r2SCAN meta-GGA predicts that O-vacancy defect near the interface of an amorphous SiO2 film on amorphous InGaZnO4 (model #2) (1.3 Å into the amorphous InGaZnO4 from interface 2, total charge +1, reaction: H in the O vacancy → the vacancy + H on a nearby anion) (remark: one path at one site in one model; the products have a lower arrangement; only H's modes are counted, with one too many at the saddle; not checked against measurements) has a ZPE correction to Ea,fwd with ordinary hydrogen (protium) of 0.104 eV, a ΔZPE of the forward barrier for D of 0.074 eV, a zero-point vibrational energy correction to the reverse activation barrier, ordinary hydrogen (¹H) of -0.029 eV, a zero-point contribution to the barrier of the back reaction with deuterium of -0.021 eV, a ZPE(final state) − ZPE(initial state), H isotope of 0.133 eV and a change in reaction energy due to zero-point energy, deuterated of 0.094 eV.
r2SCAN meta-GGA gives a Ge dangling bond (backed by three O) near the interface of GeO2 on Ge(001) (3.7 Å into the amorphous GeO2 from interface 2, total charge 0, reaction: Ge-H + H′2 → Ge-H′ + HH′) (remark: one path at one site in one model; the products have a lower arrangement; only H's modes are counted; not checked against measurements) a ZPE correction to Ea,fwd with ordinary hydrogen (protium) of 0.027 eV, a ΔZPE of the forward barrier for D of 0.019 eV, a zero-point vibrational energy correction to the reverse activation barrier, ordinary hydrogen (¹H) of -0.034 eV, a zero-point contribution to the barrier of the back reaction with deuterium of -0.024 eV, a ZPE(final state) − ZPE(initial state), H isotope of 0.061 eV and a change in reaction energy due to zero-point energy, deuterated of 0.043 eV.